Computed values

Crystal & Symmetry & Case & Method & Remark & Result \\
\hline
distrontium cuprate & Immm & +1% biaxial strain parallel to (001) & DFT-PBEsol & - & electronic density of states near the Fermi level (within about 0.2 eV) 0.116 states/eV per atom; ΔE vs. the undeformed cell 1.462 meV per atom; average in-plane stress (σ$_{xx}$ + σ$_{yy}$)/2 (tensile > 0) 1.823 GPa \\
PtCoRuSi$_6$ & Imm2 & - & PET-OMat-S (machine-learned potential) & doubtful: it relaxed to a cell whose proportions differ from the given one's by over 8% & modulus of rigidity (Hill average) 55.39 GPa; polycrystalline Young's modulus (Hill) 147.8 GPa; Hill-averaged Poisson ratio 0.334; longitudinal acoustic velocity (polycrystalline average) 5.788 km s⁻¹; polycrystalline transverse sound velocity 2.887 km s⁻¹; Debye characteristic temperature from elastic data 395.1 K \\
SrCu2O3 & Cmmm & -3.6% biaxial strain in the (010) plane, other dimensions held & PET-MAD-S 1.6 (machine-learned potential) & - & ΔE vs. the undeformed cell 27.49 meV per atom; average in-plane stress (σ$_{xx}$ + σ$_{yy}$)/2 (tensile > 0) -10.26 GPa \\
alpha-lithium aluminum oxide & R-3m & +0.75% biaxial strain parallel to (0001) & HSE06@PBE & - & calculated band gap 8.1 eV \\